DFT results

At the HSE level, Al3As6Ga4Sb (R3m, No. 160) (under +2.25% shear between [11-20] and [0001]) shows a theoretical VBM–CBM gap of 0.75 eV.
At the revTPSS level, ordered GeTe0.5S1.5 (C2, No. 5) (+0.5% [010] uniaxial strain) shows a theoretical VBM–CBM gap of 1.36 eV.
According to SCAN, PbSeTeZn (P3m1, No. 156) (constrained to the ZnHgSeTe lattice) has a theoretical VBM–CBM gap of 0.36 eV.
At the B1WC level, CaF6Re (R-3, No. 148) (-0.8% [0001] uniaxial strain) (remark: doubtful: the cell may not be fully relaxed) shows a theoretical VBM–CBM gap of 3.53 eV.
According to r²SCAN, Zr5SnSi2 (I4/mcm) has a theoretical VBM–CBM gap of 0.00 eV.
At the HSE level, ordered InAs0.875Sb0.125 (P-4m2, No. 115) (biaxially strained by +3.6% in the (001) plane, cell otherwise fixed) shows a theoretical VBM–CBM gap of 0.00 eV.
According to HISS+SOC, Au2IrLa4Rh3 (Cm, No. 8) (+0.75% [100] uniaxial strain) has a theoretical VBM–CBM gap of 0.00 eV.
According to r²SCAN, AuLa3N3 (P4/mmm, No. 123) (+2.25% [100] uniaxial strain) has a theoretical VBM–CBM gap of 0.00 eV.
According to GGA-PBEsol, Fe3Rh2 (P4/mmm, No. 123) has a theoretical VBM–CBM gap of 0.00 eV.
According to HSE, C3SiTaV (P3m1, No. 156) (+1% [1-100] uniaxial strain) has a theoretical VBM–CBM gap of 0.00 eV.
At the r²SCAN level, ilmenite nickel titanium trioxide (-1% [0001] uniaxial strain) shows a theoretical VBM–CBM gap of 2.12 eV.
At the r²SCAN+rVV10 level, CuAgC8N6 (Cm) shows a theoretical VBM–CBM gap of 2.97 eV.